Simulation summary

F1 Ga1 S1 (R3m) (under an applied pressure of 6 GPa) was studied in LDA, where its cell volume per atom equals 16.1 Å3/atom. Within PBEsol, Br3 I3 K2 Li1 Sc1 (Cm) is found to have a cell volume per atom of 32.3 Å3/atom.